formula; symmetry; method; result
PtCuBe2; P4/mmm; r2SCAN+rVV10; "density ρ 10.98 g/cm3; energy relative to the most stable decomposition products 65 meV/atom; atomization energy per atom 4.92 eV/atom; Fermi-level density of states 0.23 per eV per atom"
BaCaPBr; R3m; r2SCAN+rVV10; "density ρ 3.79 g/cm3; energy relative to the most stable decomposition products 32 meV/atom; atomization energy per atom 4.17 eV/atom"
NaZrO(BO₃); Pnma; r²SCAN; "density ρ 3.60 g/cm3; energy relative to the most stable decomposition products 91 meV/atom; atomization energy per atom 6.38 eV/atom"
TiPN₃; Amm2; r²SCAN; "density ρ 3.15 g/cm3; atomization energy per atom 5.46 eV/atom"